α-quartz SiO$_{2}$(0001) surface with 9.7 geminal silanols/nm², band of the O-H stretch of hydrogen-bonded OH bonded to Si (the lower in wavenumber of 2 such; 4 modes per cell) at the reacting site before the step O-H* + HfCl4 → O-HfCl3* + HCl, in-plane cell area of 1.4 nm² by r²SCAN+rVV10 (remark: such values missed their lab check in r2SCAN+rVV10) -> intensity-weighted average harmonic wavenumber 3419 cm⁻¹, harmonic band position after H → D exchange 2496 cm⁻¹
clean (100)-oriented TiN surface, Si atom (in SiH2; bonded to 2 H, and to N of the surface) of the adsorbed product of the step SiH3* → SiH2* + H* (earlier: SiH3(NiPr2) dissociates at its bond to NiPr2), coverage 0.86 × 10¹⁴ cm⁻² by r²SCAN on r²SCAN+rVV10 geometries (remark: the product may have lower forms) -> ground-state Bader charge of Si 1.47 e, QTAIM charge of Si in the presence of the core hole, including the hole's charge 0.98 e, extra electrons in the adsorbate's Bader volumes with the core hole relative to the ground state (overestimate of charge transfer) 0.91
F on N's site with added H near the interface of Al2O3 on GaN(0001), 4.7 Å into the GaN from interface 1, the Ga face, (0001), of GaN against Al2O3 by DFT-r2SCAN (remark: one site in one model; not checked against measurements) -> hydrogen binding energy (positive when bound, relative to the free atom) for a charge-conserving reaction at q = +1 2.75 eV, H binding energy E$_{b}$ (free-atom reference, positive if bound, E$_{F}$ at GaN midgap) 1.77 eV, energy released on binding a free H atom with the Fermi level at the bottom of the GaN conduction band 2.23 eV
perovskite CaTiO$_{3}$ with 4 Ca replaced by Na and 4 Ti by Nb in a supercell of 8 formula units, P1, one SQS, σ$_{ij}$ = 0, pseudocubic frame with a ≤ b ≤ c by DFT-PBEsol (remark: the same calculation in PBEsol on the r2SCAN+rVV10 structure missed its lab check) -> optical dielectric constant ε$_{opt}$ (E ∥ a) 5.99, relative permittivity at optical frequencies for E ∥ b 5.88, cc component of the high-frequency dielectric tensor ε$_{∞}$ 5.76
amorphous In-Zn oxide (In:Zn = 1:2), In atom (with a share of the trapped electrons; neighbours O at 2.15, 2.21, 2.28, 2.31 and 2.34 Å; nearest metal Zn at 2.74 Å; 1.95 Å from the defect) at an O vacancy (charge 0; the missing O was bonded to 3 In and 2 Zn; nearest metals Zn at 1.6 Å, In at 1.9 Å, In at 2.4 Å, Zn at 2.4 Å and In at 2.7 Å) by DFT-r2SCAN (remark: such values missed their lab check, which had only other elements; a learned potential made the glass; includes a lasting rearrangement of the glass) -> quadrupole coupling constant C_Q of ¹¹⁵In -154 MHz, EFG tensor asymmetry 0.26
outward diffusion of N at the stepped Mo(321) surface, the most weakly bound atom of an adsorbed layer of 5.4 N atoms/nm² (3 per cell), with the others left on the surface, from its most stable site 2.15 to 4.3 Å deep to that up to 2.15 Å deep by r²SCAN+rVV10 + harmonic transition-state theory on rescaled rev-vdW-DF2 geometries and vibrations (remark: not checked against measurements; a whole plane shifted sideways, so it may depend on the slab's size) -> decadic logarithm of the 200 °C rate coefficient in s⁻¹ 0.2, decadic logarithm of the 300 °C rate coefficient in s⁻¹ 2.5, decadic logarithm of the 400 °C rate coefficient in s⁻¹ 4.0
zircon (ZrSiO$_{4}$), substitutional B impurity at the O site by G₀W₀@r²SCAN + r²SCAN relaxation energies (remark: the host's gap may be too narrow; not converged with the cell's size; not checked against measurements) -> (3+/2+) triple donor level above the valence band 4.03 eV, (2+/+) double donor level above the valence band 4.03 eV
diamond cubic silicon, B at a substitutional site complexed with interstitial Fe, N↑ − N↓ equivalent to 4 μB at q = +1 and 3 μB at q = 0 by DFT-HSE06 -> (+/0) donor level above the valence band 0.08 eV, (+/0) donor level below the conduction band 1.06 eV
breaking of the Si-N bond in a cluster model of SiCN, SiF$_{3}$-NHSi(CH$_{3}$)$_{3}$, on reaction with H$_{3}$PO$_{4}$ in the aqueous phase, explicit solvation by 3 further H2O, 1 mol dm⁻³ etchant, by an associative mechanism by LC-ωPBE-D3(BJ)/SMD//B3LYP-D4 (remark: this method missed its lab check; rough, as its top isn't a saddle; ωB97M-V's Si-N barriers are far below those from measured etch rates) -> ΔG‡ at 25 °C (maximum rise in G from the reactants or any prior minimum) 70.2 kJ/mol, log10(k$_{Eyring}$/s⁻¹) per bond at 25 °C with 1 mol/L etchant 0.5
the reaction SiH2I2* → SiHI2* + H* on Co/Si-terminated CoSi(100) precovered with 3.4 CH2CHCH2 per nm², 1.17 nm² cell by RPBE//rev-vdW-DF2 (remark: the layer rearranges into a higher form than its reference, and a lower one may exist; the clean surface's value is doubtful; the top lies below the separated reactants or products) -> ΔE$_{a}$,app (covered − clean), with gas-phase reference states 1.08 eV
zinc telluride (ZnTe) (F$\bar{4}$3m, cubic), interstitial Na at the core of the 30° Shockley partial dislocation with Zn core atoms, Burgers vector 1/6⟨112⟩, line along ⟨110⟩, glide plane (111), core structure: glide set, unreconstructed, one defect per 17.3 Å of line by dielectric-dependent r²SCAN hybrid on r²SCAN geometries (remark: the same calculation in r2SCAN missed its lab check in Si; the core shifts or is rebuilt, so it depends on the defects' spacing; includes the potential of a charged line, which depends on the cell) -> E$_{b}$ to the dislocation (E$_{b}$ > 0 attractive), E$_{F}$ at midgap, q$_{core}$ = -1, q$_{bulk}$ = +1 0.31 eV
orthorhombic-phase (100) Hf$_{0.5}$Zr$_{0.5}$O$_{2}$ on top of a-SiO$_{2}$, Si atom (bonded to 4 O at 1.58 to 1.70 Å; 4.7 Å from the defect's centre; 1.0 Å into the amorphous SiO2 from the interface) at an O vacancy with added 2 H (charge +4; 0.4 Å into the amorphous SiO2 from the interface) in a stack by DFT-HSE06 (remark: one small model of the interface; the alloy is an ordered stand-in; the passivant doesn't stay bonded at the defect) -> IAO partial charge on Si in the ground state 1.77 e
chd adsorbed on Ir(100), chd: 1,3-cyclohexadiene by optB88-vdW//rev-vdW-DF2 (remark: the same calculation in rev-vdW-DF2 missed its lab check) -> adsorption energy (negative values indicate binding) -2.84 eV, energy of formation from CH$_{4}$(g) and H$_{2}$(g) 3.66 eV
the reaction CH2CH(CH)O* → CHCH(CH)O* + H* on Rh(100) by rev-vdW-DF2 (remark: this method missed its lab check) -> activation barrier relative to the adsorbed reactant 0.64 eV
aqueous [As(C$_{4}$H$_{2}$O$_{6}$)(OH)$_{3}$]²⁻ ion, octahedral, singlet, ligand bound by 2 alcohol O and 1 carboxyl O; ligand, in any protonation state: L-tartrate by ωB97M-V/SMD//B3LYP-D4 with no outer waters -> lowest Wiberg bond order from As to the ligand's alcohol O 0.57, highest Wiberg bond order from As to the ligand's alcohol O 0.59, Wiberg bond index (WBI) for As–O(carboxyl) 0.34, minimum arsenic–hydroxide Wiberg bond index 0.67, max. WBI(As–OH) 0.69
O vacancy with added N near the interface of amorphous Al$_{2}$O$_{3}$ on SnO(001), z = 1.1 Å into amorphous Al$_{2}$O$_{3}$, with z = 0 at interface 1 by HSE06+D3(BJ) (remark: one site in one model; not checked against measurements) -> nitrogen binding energy referenced to the free atom (Fermi energy at the SnO valence-band maximum, positive if favourable) 6.24 eV, N binding energy E$_{b}$ (free-atom reference, positive if bound, E$_{F}$ at SnO midgap) 6.36 eV, energy released on binding a free N atom with the Fermi level at the bottom of the SnO conduction band 6.48 eV
tungsten carbide (WC) (P$\bar{6}$m2, hexagonal), substitutional La impurity at the W site, Δμ$_{i}$ ≤ 0 and vacancy E$_{f}$ ≥ 0 as the only bounds on the rich limits, no limits from other compounds by DFT-r2SCAN (remark: not checked against measurements; may not be converged with the cell's size) -> dissolution energy of La from bulk La (W-rich) 7.19 eV, dissolution energy of La from bulk La (C-rich) 6.73 eV
ZnO(10$\bar{1}$0) (wurtzite), hydroxylated, with 3.0 terminal OH/nm², 3.0 bridging OH/nm² and 3.0 H$_{2}$O/nm², C atom (in C4H10AlO; bonded to 3 H and C; one of 2 alike) of the adsorbed product of the step O-H* + AlMe2(OiPr) → O-AlMe(OiPr)* + CH4, coverage 0.75 × 10¹⁴ cm⁻² by r²SCAN ΔSCF on r²SCAN+rVV10 geometries (remark: its lab check passed, but had no case like this; the product may have lower forms) -> C 1s core-level binding energy (CLBE, from the surface's pre-adsorption vacuum level, aligned to one measured peak) 289.33 eV
monoclinic gallium oxide, substitutional Mg impurity at the Ga site complexed with a substitutional Si impurity at the Ga site, charge +1, spin 1/2, on the Ga site with 4 O at a mean 1.84 Å and the Ga site with 6 O at a mean 2.00 Å, about C1 symmetry, nucleus: Mg with 6 O at 2.00 to 2.14 Å, part of the defect, 2.14 Å from the atom with the most spin by DD-PBE0 on HSE06 geometries (remark: the sign means little, as η is near 1) -> ²⁵Mg quadrupolar coupling constant C$_{Q}$ 4.83 MHz
InGaZnO4 (P2/m), W on In's site next to Zn on Ga's site, with its cations ordered, on the In site with 6 O neighbours at a mean 2.19 Å, net spin 0 μB at charge +2 and 1 μB at charge +1 by DFT-r2SCAN (remark: such energies were too low in their lab check) -> vertical photoionisation energy for electron release from charge state +1 1.15 eV, vertical luminescence energy for valence-band hole capture, initial defect charge +1 0.64 eV
gaseous SbF3, name: antimony trifluoride by binary-encounter-Bethe (BEB) theory on G0W0 levels//ωB97X-D3(BJ) (remark: not checked against measurements) -> electron energy at the ionization cross section maximum 102 eV
amorphous In-Ga-Zn-O (In:Ga:Zn = 3:2:1), O atom (bonded to 2 In and 1 Ga; 3.78 Å from the defect) at an O vacancy holding two H (charge 0; as two H on metals; the missing O was bonded to 2 In, 1 Ga and 1 Zn; nearest metals Zn at 1.7 Å, Ga at 2.0 Å, In at 2.8 Å, In at 2.8 Å and In at 3.2 Å) by LAK on r²SCAN geometries (remark: such values missed their lab check; a learned potential made the glass; includes a lasting rearrangement of the glass) -> nuclear quadrupole coupling constant C_Q of ¹⁷O 3.45 MHz
gas-phase ion-pair formation e⁻ + YCp2H → YCpH⁺ + Cp⁻ + e⁻ by PBE0-D3(BJ)//ωB97X-D3(BJ) (remark: not checked against measurements) -> thermochemical threshold E$_{th}$(0 K) 8.15 eV
reactant-side complex on the gas-phase abstraction pathway from Ta(CH$_{3}$)$_{3}$Cl$_{2}$ + Cl to Ta(CH$_{2}$)(CH$_{3}$)$_{2}$Cl$_{2}$ + HCl, spin doublet by PBE0-D3(BJ)//ωB97X-D3(BJ) (remark: not checked against measurements) -> enthalpy relative to the separated reactants at 298 K -40.1 kJ/mol